Crystal; Space group; Theory; Formation energy [eV per atom]
Al₄O₇Sr; C2/c; r2SCAN+rVV10; -3.3
Ag₈BrIn₈Se₈Te₇; C2; HSEsol; -0.4
WMoB; Fmmm; r2SCAN; -0.3
Bi2Al2Te5; P-3m1; rev-vdW-DF2; -0.2
Ga₄Ta₁₁; P2/m; r2SCAN; -0.2
HfN₃Ta₂W₃; Pmmn; r2SCAN; -1.0
Ir₂Si₂Th; P4/nmm; r2SCAN; -1.2
AlCuP₂S₆; R3; HSE06+D3; -0.5
Bi₂Br₃I₆K₃; P2₁/c; r2SCAN+rVV10; -1.1
As₃₂Mg₇Si₁₆SrZn₈; I4̄; r2SCANh; -0.3
ordered Mg₀.₇₅Zn₀.₂₅Te; P4̄3m; r2SCAN+rVV10; -0.9
Al₄FeMn₃; P4/mmm; r2SCAN; -0.3
Bi₃S₆Tb; P2₁/m; r2SCAN+rVV10; -0.9
AlCuLi₂; F4̄3m; r2SCAN; -0.2
Ni₇O₄₈SnTa₁₆; P1̄; r2SCAN+U; -2.8
AlGeTe3; P-31m; r2SCAN+rVV10; -0.3
F₈O₂₄S₇SeTl₈; Cm; HSE06; -1.4
IrMo₃Ta₄; Im3̄m; r2SCAN; -0.4
SrGaAs; Pnma; r2SCAN; -0.8
Ba3Sn2; P43212; r2SCAN+rVV10; -0.8
CaIn₂O₄; P6̄; HSE06; -2.0
H₃La₂Sb; C2/m; HSEsol; -1.0
PSbSnZn; I2₁2₁2₁; r2SCAN; -0.1
Ba2Mg17; R-3m; r2SCAN+rVV10; -0.1